First-principles data

Calculations on O1 Zn1 in F4̄3m (sheared by +1.12% between the [001] and [110] axes) with HSE06 yield a calculated energy gap of 2.21 eV. When unstrained O1 Zn1 (zinc blende, F-43m) is measured, the band gap is 3.27 eV.
Calculations on Ge1 Si4 Sn3 in P2 with r2SCAN+rVV10 yield an E_form of 0.14 eV/atom.
With HSE06, we obtain for Ba2 Sb1 in I4/mmm (-0.5% [110] uniaxial strain) (remark: doubtful) a mean density of states in a window of roughly ±0.2 eV centred on EF of 0.386 states/eV per atom.
Calculations on TaW4Nb in Cmm2 with MACE-MPA-0 (machine-learned potential) yield a volume of 16.8 Å³ per atom.
With PBEsol, we obtain for Ca1 Ge2 Ir2 in Fmmm a volume of 17.7 Å³ per atom.
Calculations on Ni1 Te2 in Pnnm with r2SCAN yield a mean density of states in a window of roughly ±0.2 eV centred on EF of 0.573 states/eV per atom.
With PBEsol, we obtain for Ba1 In1 La2 N1 in P4/mmm a volume of 28.0 Å³ per atom.
With PBEsol, we obtain for Ca6NiPd2In3 in Cmmm a mean density of states in a window of roughly ±0.4 eV centred on EF of 0.564 states/eV per atom, a modulus of rigidity (Hill average) of 23.39 GPa, an E_VRH of 60.21 GPa, a highest Γ-point phonon frequency of the simulation cell of 211.8 cm^-1, a mixing enthalpy with respect to P4/mmm Ca₂PdIn and P4/mmm Ca₂NiIn of 2.124 meV/atom and a νH of 0.287.
With HSE06, we obtain for O4 Sb1 V1 in C2 a calculated energy gap of 3.51 eV.
Calculations on Cu4 S1 Se3 Sn2 Te2 in P1 with HSE06 yield a calculated smallest direct gap of 0.722 eV and a mh* (harmonic average over directions) of 0.244 mₑ.
With r2SCAN+D3(BJ), we obtain for CsRbTe in P4/nmm (+3% biaxial strain in the (001) plane, other dimensions held) a calculated smallest direct gap of 2.178 eV.
Calculations on Ag1 Ni2 Pd1 Sn2 in Cmmm ((100) plane strained biaxially by +2.4%, remaining dimensions unchanged) with r2SCAN yield a mean density of states in a window of roughly ±0.2 eV centred on EF of 0.516 states/eV per atom, a ΔE vs. the undeformed cell of 15.64 meV/atom and an average in-plane normal stress (+ tensile, − compressive) of 5.493 GPa.